Calculated properties

bare Ru(0001), reaction Ru(tmm)(CO)3 → C7H5O3Ru* + H* (by C-H scission; Ru(tmm)(CO)3 = tricarbonyl(trimethylenemethane)ruthenium) at a full inhibitor layer of octylphosphonic acid (bound by OctPO3H2 → PC8H18O3* + ½ H2; 5.7 per nm²), 1.57 nm² cell; rev-vdW-DF2//r²SCAN+rVV10 (remark: not checked against measurements; an inhibitor lifts off the surface, over an unknown barrier; from a constrained structure, not a true saddle; includes a rearrangement of the surface; the inhibitors move aside, over an unknown barrier); transition-state energy relative to the separated reactants 8.38 eV; energy barrier with respect to the adsorbed state 8.68 eV; change in transition-state energy on inhibition, inhibited minus uninhibited, most favourable site on each surface 11.42 eV
bare W(110), reaction Hf(NO3)4 → HfN4O12* (with its ring open) at a full inhibitor layer of acetic acid (bound by AcOH → C2H3O2* + ½ H2; 7.4 per nm²), 1.48 nm² cell; rev-vdW-DF2//r²SCAN+rVV10 (remark: not checked against measurements; its electronic state is in doubt; other bonds change too; the inhibitors move aside, over an unknown barrier; the top may be a constrained point on the way into the layer); transition-state energy relative to the separated reactants 1.03 eV
non-crystalline HfO$_{2}$ with an areal fluorine density of 6.7 atoms nm⁻², reaction MoO2Cl2 → MoO2Cl* + Cl* at a full inhibitor layer of (dimethylamino)trimethylsilane (bound by SiMe3(NMe2) + F* → C2H6N* + SiC3H9F; 2.5 per nm²), cell footprint 1.19 nm²; HSE06-D3(BJ)//r²SCAN+rVV10 (remark: not checked against measurements; from a constrained structure, not a true saddle; one patch of a glass that a learned potential made; the slab has a lower form); transition-state energy relative to the separated reactants -0.97 eV; energy barrier with respect to the adsorbed state 0.41 eV; change in transition-state energy on inhibition, inhibited minus uninhibited, most favourable site on each surface 0.09 eV